crystal; system; functional; result
second intermediate in the aqueous oxidation of the Ge-Si bond of Ge(SiH3)3-SiH3 (a cluster model of SiGe) by H2O2 with NH3; "3 further explicit waters, etchant at 1 mol/L, its parts already together, multistep oxidation; at this point: with the bond broken and nothing in its place"; ωB97M-V/SMD//B3LYP-D4; "IAO charge on the central Ge atom -0.62 e; leaving Si atom charge (IAO) 1.01 e"
the third transition state in the aqueous cleavage of the Ge-Ge bond of Ge(OH)3-GeH3 (a cluster model of germanium) by NH2O⁻; "3 further explicit waters, etchant at 1 mol/L, associative path; at this point: H transfer"; ωB97M-V/SMD//B3LYP-D4; "IAO charge on the central Ge atom 1.73 e; leaving Ge atom charge (IAO) -0.07 e"
second transition state in the aqueous cleavage of the Ge-Ge bond of GeH2(GeH3)-GeH3 (a cluster model of germanium) by F⁻; "1 further explicit water, etchant at 1 mol/L, direct path with no adduct; at this point: Ge-O forms and H transfer"; ωB97M-V/SMD//B3LYP-D4; "IAO charge on the central Ge atom 0.72 e; leaving Ge atom charge (IAO) -0.08 e; WBI(Ge–O, forming) 0.38"
the third transition state in the aqueous cleavage of the Ge-Ge bond of Ge(GeH3)(OH)F-GeH3 (a cluster model of germanium) by OH⁻; "3 further explicit waters, etchant at 1 mol/L, associative path; at this point: H transfer"; ωB97M-V/SMD//B3LYP-D4; "IAO charge on the central Ge atom 1.36 e; leaving Ge atom charge (IAO) -0.09 e"
the intermediate in the aqueous cleavage of the Ge-Ge bond of GeH(OH)2-GeH3 (a cluster model of germanium) by F⁻ with NH4⁺; "3 further explicit waters, etchant at 1 mol/L, its parts already together, direct path with no adduct; at this point: with the bond broken and a new group on the center"; ωB97M-V/SMD//B3LYP-D4; "IAO charge on the central Ge atom 1.55 e; leaving Ge atom charge (IAO) -0.38 e; Ge–F Wiberg index for the newly created bond 0.61"
third transition state in the aqueous cleavage of the Ge-Ge bond of Ge(OH)F2-GeH3 (a cluster model of germanium) by F⁻; "3 further explicit waters, etchant at 1 mol/L, associative path; at this point: 2 H transfers"; ωB97M-V/SMD//B3LYP-D4; "IAO charge on the central Ge atom 1.88 e; leaving Ge atom charge (IAO) -0.35 e"